Calculated properties

the reaction RuO(hfac)* → Ru(hfac)* + O* on Ru(0001), hfac: hexafluoroacetylacetonate
functional: rev-vdW-DF2
Ru-O distance in the transition state (breaking bond): 2.98 Å
magnitude of the transition state's imaginary frequency (rigid slab): 55 cm-1
net Bader charge on the adsorbate in the transition state: -1.82 e
zero-point correction to the forward barrier: -0.02 eV

RuO4(a) → RuO3(a) + O(a) on the (110) face of CsCl-prototype RuSi terminated by both Ru and Si
functional: rev-vdW-DF2
remark: the surface itself rearranges; a reactant or product has no intact minimum
Ru-O distance in the transition state (breaking bond): 3.17 Å
magnitude of the transition state's imaginary frequency (rigid slab): 102 cm-1
net Bader charge on the adsorbate in the transition state: -3.30 e
zero-point correction to the forward barrier: -0.02 eV